First-principles data

crystal	space group	case	method	result
ordered Hf₀.₂₅Zr₀.₇₅O₂	P4̄m2	neutral zirconium vacancy (site 1 of 2), 48-atom supercell	DFT (PBE)	cell spin magnetic moment 4 μB; largest atomic spin magnetic moment 0.740 μB
ordered In₀.₂₅Ga₀.₂₅Al₀.₅N	P4̄2m	-	DFT-LDA	calculated max. energy gap near E_F 1.972 eV; calculated E_gap (HOMO-LUMO) 1.972 eV